r2SCAN meta-GGA predicts that α-ThSi2 has a shear modulus of 45 GPa and a Young's modulus of 119 GPa.
r2SCAN meta-GGA predicts that ordered Mg0.75Cd0.25 (space group P63/mmc, hexagonal) has a formation energy per atom of -0.08 eV atom⁻¹. As measured, it has a formation enthalpy of -22.6 kJ/mol for CdMg3 (298 K).